| Compound | Space group | Case | Method | Work function φ [eV] |
|---|---|---|---|---|
| Nb16Sn5C12 | P-6m2 | (0001) surface | r²SCAN | 5.1 |
| IrCu$_2$Zn$_5$(112) surface | P4/mmm | - | r²SCAN | 4.8 |
| Ra$_2$P(101) surface | I4/mmm | - | r2SCAN+D4 | 2.3 |
| Ti$_8$O$_2$N$_3$(221) surface | C2/m | - | r²SCAN | 3.2 |
| Mn$_5$As$_4$(110) surface | Cmc2$_1$ | - | r²SCAN | 4.8 |
| Zr2Mo3C5 | P63/mmc | (10-12) surface | r²SCAN | 3.9 |
| NiPt6Al2 | Fmmm | (001) surface | r²SCAN | 5.2 |
| Nb$_3$IrAl$_2$(0001) surface | P6/mmm | - | r²SCAN | 3.6 |
| CoGa2N3 | P-4m2 | (116) surface | r²SCAN | 4.9 |
| MoS$_3$(012) surface | P2$_1$/m | - | r2SCAN+rVV10 | 5.2 |
| MgHfAs$_2$(10$\bar{1}$4) surface | R$\bar{3}$m | - | r²SCAN | 4.5 |
| PdPt3Hg4 | P4/mmm | (211) surface | PBEsol | 4.8 |
| Ti$_2$Re(001) surface | I4/mmm | - | r²SCAN | 3.5 |
| ordered Ta$_{0.8}$Nb$_{0.2}$Re(11$\bar{2}$0) surface | R$\bar{3}$m | - | r²SCAN | 4.8 |
| Sr$_2$CoAlO$_6$(211) surface | Fm$\bar{3}$m | - | r²SCAN | 5.7 |
| Zr$_3$Ni$_2$Si$_3$(20$\bar{2}$1) surface | P$\bar{6}$2m | no spin | r²SCAN | 3.9 |
| VNiPt$_2$(121) surface | Pmmn | no spin | r²SCAN | 5.1 |
| LiZr$_2$TaC$_2$O$_2$(0001) surface | R$\bar{3}$m | - | PBEsol | 1.4 |
| Sr2Ni2GeP | Cmc21 | (100) surface | r²SCAN | 1.4 |
| TcP(210) surface | Pnma | - | r²SCAN | 4.6 |
| TiPdPt$_2$(110) surface | P4/mmm | - | r²SCAN | 4.6 |
| Co2TaAl | Fm-3m | (110) surface | r²SCAN | 4.6 |
| TaPt3 | P21/m | (100) surface | r²SCAN | 5.2 |
| Nb$_3$Ir(110) surface | Pm$\bar{3}$n | - | r²SCAN | 4.0 |
| Sc$_2$Fe$_2$RuAl(101) surface | Cmcm | - | r²SCAN | 3.7 |
| Lu$_2$AgGa(111) surface | Fm$\bar{3}$m | - | r²SCAN | 3.3 |
| Sr$_3$CuZn$_2$Si$_3$(001) surface | Cmcm | - | LDA | 1.9 |
| Na2ThIr4Si4 | I4/mmm | (001) surface | r²SCAN | 2.1 |
| La$_2$Au$_2$In(201) surface | P4/mbm | - | r2SCAN+rVV10 | 3.2 |
| Na3Ta8N12 | C2/m | (001) surface | r²SCAN | 2.6 |
| TbIr3B2(10-11) | P6/mmm | - | r²SCAN | 4.2 |
| Na2Ni3Ge5 | Ibam | (101) surface, no spin | r2SCAN+rVV10 | 4.0 |